Simulation summary

## LaPTe, thin film exposing the (010) face, thickness t ≈ 8 Å (ordered-cell indices), Se substitution at the outermost Te sites
optB88-vdW results
ionization energy: 4.20 eV

## Hf2Ni4ZnGa, thin film exposing the (10-10) face, ≈10-Å-thick layer
HSE06 hybrid DFT results
calculated bandgap energy: 0.00 eV